First-principles data

DFT (PBEsol) predicts that Cu2Sc2O5 [Pna21] has a bulk modulus K of 152 GPa.
DFT (r2SCAN) predicts that Cs5Mo4AsO16 [#2] has a bulk modulus K of 22 GPa.
DFT (r2SCAN) gives LaLu3Cr6O24 [C2] a bulk modulus K of 73 GPa.
r²SCAN+U predicts that MgFe2O3 [#15] has a bulk modulus K of 166 GPa.
DFT (r2SCAN) gives YAlH6 [#166] a bulk modulus K of 77 GPa.
r²SCAN+rVV10 gives BaSc2Se4 [#62] a bulk modulus K of 63 GPa.
DFT (r2SCAN) predicts that V2RuHg [#129] has a bulk modulus K of 132 GPa.
r²SCAN+D4 predicts that Bi3Sb2Br2F13 [Cc] has a bulk modulus K of 25 GPa.
DFT (r2SCAN) predicts that Al2TaMo2N6 [#63] has a bulk modulus K of 276 GPa.
DFT (r2SCAN) predicts that In17Mo2TcSbO36 [#1] has a bulk modulus K of 160 GPa.
DFT (r2SCAN) gives Ho2Te4O11 [C2/c] a bulk modulus K of 64 GPa.
DFT (r2SCAN) predicts that half-Heusler MgPtSn has a bulk modulus K of 103 GPa.
r²SCAN+rVV10 gives HgIr2S4 [#227] a bulk modulus K of 123 GPa.
DFT (r2SCAN) predicts that Li3Ta8Ru3Ir5Sn3Ge5 [R3m] has a bulk modulus K of 197 GPa.
DFT (r2SCAN) predicts that CaTiTeO6 [#14] has a bulk modulus K of 116 GPa.
DFT (r2SCAN) predicts that Zr24O7N20 [P-31m] has a bulk modulus K of 143 GPa.